Calculated properties

Q: What does HSE give for Hg2ZnS3 (mercury zinc sulfide) (Cc, #9)?
A: The magnetization M is 0.00 μB/atom.

Task: estimate the HSEsol result for Tb2SeS2 (Pnma) (remark: 4f moments left out).
Answer: magnetization M 0.00 μB/atom

Q: What does r2SCAN+rVV10 give for Mg3CdTe4 (magnesium cadmium telluride) (P-4m2, #115)?
A: The magnetization M is 0.00 μB/atom.

Task: estimate the r2SCAN+U result for Cu6FeO8 (copper iron oxide) (Fm-3m, #225) (remark: the magnetic order is undecided).
Answer: magnetization M 0.27 μB/atom

Task: estimate the r²SCAN result for intermetallic V8Rh (R-3, #148).
Answer: magnetization M 0.00 μB/atom

Q: What does r²SCAN give for Ti3W2O12 (Pbcn)?
A: The magnetization M is 0.00 μB/atom.

Task: estimate the r2SCAN+rVV10 result for Bi3GaSe6 (bismuth gallium selenide) (R3m, #160).
Answer: magnetization M 0.00 μB/atom

Q: What does r²SCAN give for intermetallic Fe6Ga (R-3m, #166)?
A: The magnetization M is 2.17 μB/atom.

Task: estimate the r²SCAN result for Ho6RuO12 (holmium ruthenium oxide) (R-3, #148) (remark: 4f moments left out; the magnetic order is undecided).
Answer: magnetization M 0.11 μB/atom

Task: estimate the r²SCAN result for Ti6Pb2O (P-3m1) (remark: the magnetic order is undecided).
Answer: magnetization M 0.00 μB/atom

Q: What does r2SCAN+U give for FeCrTeO6 (P42nm, #102)?
A: The magnetization M is 0.22 μB/atom.

Task: estimate the r²SCAN result for Ca11Fe2N10 (calcium iron nitride) (Cm, #8) (remark: the magnetic order is undecided).
Answer: magnetization M 0.00 μB/atom